## orthorhombic Hg3ZnSe4 (Amm2, #38)
r2SCANh results
remark: doubtful: it includes the strain energy of another functional's geometry
ΔE_mix vs. P42/mnm HgSe and P42/mnm ZnSe: 21.16 meV per atom